First-principles data

## GaAl$_2$Sb$_3$ (I$\bar{4}$m2), at 0.5 GPa
r2SCAN results
volume change: -0.886 %

## Ruddlesden–Popper K$_2$SrTa$_2$O$_7$, at 12 GPa
r2SCAN results
volume change: -8.286 %

## tetragonal BaWO$_4$, at 6 GPa
r2SCAN results
volume change: -7.672 %

## Li3NbO4 (I4/mmm), at 3 GPa
r2SCAN results
volume change: -2.647 %